Computed values

AlSb, -3% uniaxial strain along [111] by PET-OMat-S (machine-learned potential) -> mean lattice thermal conductivity at 300 K 35.20 W/(m K), lattice thermal conductivity across the c axis at 300 K 35.54 W/(m K), lattice thermal conductivity along the c axis at 300 K 34.50 W/(m K), mean lattice thermal conductivity at 300 K with a single isotope of each element 35.88 W/(m K) [observed: AlSb (F-43m): thermal conductivity = 60 W/(m K) (298 K, undoped); unstrained AlSb (F-43m): thermal conductivity = 0.56 W/(cm K), or 56 W/(m K); unstrained AlSb (zincblende, F-43m): thermal conductivity = 0.56 W/(cm K), or 56 W/(m K) (polycrystal, 300 K, large grain)]
geikielite (MgTiO$_{3}$) (R$\bar{3}$, no. 148), -3% uniaxial strain along [0001] by PET-MAD-S 1.6 (machine-learned potential) -> mean lattice thermal conductivity at 300 K 13.94 W/(m K), lattice thermal conductivity across the c axis at 300 K 14.07 W/(m K), lattice thermal conductivity along the c axis at 300 K 13.68 W/(m K), mean lattice thermal conductivity at 300 K with a single isotope of each element 14.10 W/(m K) [observed: unstrained MgTiO3 (R-3): thermal conductivity = 7.53 W/(m K) (commercial dielectric ceramic grade), thermal conductivity = 6.7 W/(m K) (ceramic, 298 K, 1.7% porosity)]
ordered Ga$_{0.5}$Al$_{0.5}$N (R$\bar{3}$m, no. 166), at 3 GPa by PET-OMAD-S (machine-learned potential) -> mean lattice thermal conductivity at 300 K 18.89 W/(m K), lattice thermal conductivity across the c axis at 300 K 19.52 W/(m K), lattice thermal conductivity along the c axis at 300 K 17.63 W/(m K), mean lattice thermal conductivity at 300 K with a single isotope of each element 19.02 W/(m K)
Pb$_{4}$CdSTe$_{4}$ (R3m, no. 160) by PET-OMAD-S (machine-learned potential) (remark: doubtful) -> mean lattice thermal conductivity at 300 K 0.885 W/(m K), lattice thermal conductivity across the c axis at 300 K 0.846 W/(m K), lattice thermal conductivity along the c axis at 300 K 0.963 W/(m K), mean lattice thermal conductivity at 300 K with a single isotope of each element 0.886 W/(m K)
AlPS$_{4}$ (I$\bar{4}$, no. 82), +1% biaxial strain in the (001) plane by PET-OMat-S (machine-learned potential) -> mean lattice thermal conductivity at 300 K 7.671 W/(m K), lattice thermal conductivity across the c axis at 300 K 7.655 W/(m K), lattice thermal conductivity along the c axis at 300 K 7.702 W/(m K), mean lattice thermal conductivity at 300 K with a single isotope of each element 7.727 W/(m K)
Mg3ZnSe4 (R-3m) by r²SCAN -> mean lattice thermal conductivity at 300 K 1.290 W/(m K), lattice thermal conductivity across the c axis at 300 K 1.371 W/(m K), lattice thermal conductivity along the c axis at 300 K 1.126 W/(m K), mean lattice thermal conductivity at 300 K with a single isotope of each element 1.298 W/(m K)
B2NP (I-42d), +2% uniaxial strain along [100] by PET-OMAD-S (machine-learned potential) -> mean lattice thermal conductivity at 300 K 180.9 W/(m K), lattice thermal conductivity across the c axis at 300 K 192.5 W/(m K), lattice thermal conductivity along the c axis at 300 K 157.8 W/(m K), mean lattice thermal conductivity at 300 K with a single isotope of each element 193.7 W/(m K)
ordered Sn$_{1.5}$GeSi$_{0.5}$N$_{4}$ (R3m, no. 160), at 1.5 GPa by PET-OMat-S (machine-learned potential) -> mean lattice thermal conductivity at 300 K 14.66 W/(m K), lattice thermal conductivity across the c axis at 300 K 11.62 W/(m K), lattice thermal conductivity along the c axis at 300 K 20.74 W/(m K), mean lattice thermal conductivity at 300 K with a single isotope of each element 15.41 W/(m K)